According to SCAN, B₅P₂As₂Sb (space group I4̄m2) has an electron effective mass m* of 0.33 m₀. According to PBEsol+D3(BJ), Al4PAs2Sb (space group Amm2) has an electron effective mass m* of 0.25 m₀.